Simulation summary

orthorhombic Ti₆Cu₄In₃Pb₃ [Amm2, #38] / HSE (remark: doubtful: the cell and its end members may not have kept one structure) / E_mix (ref. Ti₃Cu₂In₃ and Ti₃Cu₂Pb₃, both P6̄2m) -7.258 meV atom⁻¹
Hf2Nb2In [I4/mmm], Ag substituting for In, 1 in 5 / r²SCAN / DOS near E_F (about ±0.4 eV) 0.869 states/eV per atom
orthorhombic VPd₅ [Cmmm, #65], (010)-oriented surface, 11.4 Å thick / HSE / DOS near E_F (about ±0.2 eV) 0.527 states/eV per atom / spin polarization near E_F 21.96 % / largest single-site spin moment (m_max) 1.923 Bohr magnetons
MgPSe3, Bi substituting for Se in a sheet, 1 in 24 / r²SCAN (remark: doubtful) / E_vac − E_VBM 5.64 eV
tetragonal Ge₂Si₃ [I4̄m2, #119], neutral V_{Si} (site 3 of 3), calculated in a cell of 30 atoms / r²SCAN / mean radial displacement of the defect's first coordination shell (positive outward) -0.147 Å / maximum atomic displacement in the host lattice 0.243 Å
tetragonal strontium titanium oxide [I4/mcm, #140], W_{Ti}, 1 of 8 replaced / vdW-DF3-opt2 / ΔE_sub 3.57 eV
tetragonal Ru₂Co₂PtAl₅ [P4mm, #99], neutral V_{Co} (14-fold site), calculated in a cell of 40 atoms / r²SCAN+rVV10 (remark: doubtful) / total magnetization of the cell 2.859 Bohr magnetons / largest single-site spin moment (m_max) 0.808 Bohr magnetons
HfGa2-type TiAl₂, (001)-oriented surface, 12.1 Å thick / WC (remark: doubtful: it includes the strain energy of another functional's geometry) / specific surface energy 1.75 J m⁻²
stannite CCdTS [I4̄2m, #121], Pt_{Cd}, 1 of 4 replaced / SCAN+rVV10 (remark: doubtful: it includes the strain energy of another functional's geometry) / ΔE_sub 2.01 eV
YScAu₂Ga₂, thin (112̄0)-oriented layer, roughly 9 Å in thickness, outermost Au sites occupied by Hg / BEEF-vdW / WF 4.57 eV
tetragonal Sc₂AgSi₂ [P4/mbm, #127], neutral Xeᵢ, relative to the pure elements, supercell of 30 atoms / r²SCAN / ΔE_f 6.54 eV
BaLaF5 [P4/mmm] / B3LYP / calculated bandgap 8.42 eV
PtB, (11-20) film, about 9 Å thick, with Ag for the outermost Pt / r²SCAN / DOS near E_F (about ±0.2 eV) 0.186 states/eV per atom
rhombohedral In₆NP₄As [R3, #146] / DFT-LDA / calculated ε(lowest unoccupied) − ε(highest occupied) 0.000 eV
trigonal ZrB₂ (zirconium boride) [P3̄m1, #164], Pd_{Zr}, 1 of 18 replaced / GGA-PBEsol / DOS near E_F (about ±0.4 eV) 0.164 states/eV per atom
cubic GaSe (gallium(II) selenide) [Fm3̄m, #225] / GAM (remark: doubtful) / DOS near E_F (about ±0.4 eV) 0.454 states/eV per atom